Ta(CH3)3Cl2* dissociation into Ta(CH3)3Cl* and Cl* on Si-terminated TaSi2(10-12) with 6.5 preadsorbed I atoms per nm², 1.53 nm² cell by rev-vdW-DF2 (remark: the saddle has no imaginary mode on a rigid slab; the surface itself rearranges; the layer rearranges into a higher form than its reference, and a lower one may exist; the search may have missed a lower arrangement of the layer; the saddle is mainly another motion than the bond's breaking) => Ta-Cl separation at the saddle point for the dissociating bond 2.66 Å, net charge on the adsorbate at the saddle point (Bader partitioning) -0.11 e, zero-point energy contribution to the forward activation barrier 0.04 eV